Crystal, Space group, Method, Remark, Excess enthalpy over a mechanical mixture of Cm Pb₃Mg₂Sn₃S₈ and Cm Pb₃Zn₂Sn₃S₈ [meV per atom]
monoclinic Sn₃ZnMgPb₃S₈, Cm, DFT (r2SCAN), doubtful: it includes the strain energy of another functional's geometry, 20.56